Simulation summary

When Mg diffusion along the Σ9 (221)[11̄0] STGB in fcc Rh is calculated with DFT-PBEsol (remark: the same calculation in r2SCAN missed its lab check), the segregation energy from the energetically most favorable site in bulk rhodium (negative if exothermic) is -0.17 eV.

When H diffusion along the Rh(111)/Ta-terminated WC-type TaN(0001) coincidence interface (matched at 16:13 surface cells, rotated by 13.9°, TaN strained by 1.5% and 1.5%) is calculated with RPBE (remark: the same calculation in r2SCAN missed its lab check; an idealized interface), the segregation energy from the energetically most favorable site in bulk rhodium (negative if exothermic) is -0.41 eV.

When Co migration along the Ti-terminated Rh(111)/TiN(111) coincidence interface (matched at 16:13 surface cells, rotated by 13.9°, TiN strained by -0.4% and -0.4%) is calculated with DFT-PBEsol (remark: the same calculation in r2SCAN missed its lab check; an idealized interface), the segregation energy from the energetically most favorable site in bulk rhodium (negative if exothermic) is -0.07 eV.